Calculated properties

Formula, Space group, measured, Theory, Remark, Formation energy per atom [eV per atom]
Y2LuAuZn2, P-3m1, -, PET-OMat-S (machine-learned potential), -, -0.55
KNO3, R32, KNO3 (Pnma): formation enthalpy -492.5 kJ/mol (298 K), r2SCAN, -, -1.04
TiFeCoIn, F-43m, -, RPA@r2SCAN, -, -0.16
HfZrS3Te, P3m1, -, r2SCAN+D3(BJ), -, -1.65
AuInO2, R-3m, -, BEEF-vdW, -, -1.03
Ag2CdSe2SnTe2, Fmm2, -, PET-MAD-S 1.6 (machine-learned potential), -, -0.34
AlAuZr, P-6m2, -, r2SCAN, doubtful: the cell's symmetry or starting geometry may have kept it from a lower structure, -0.69
Ag3Pt4Zn, I4/mmm, -, PET-OMAD-S (machine-learned potential), -, -0.08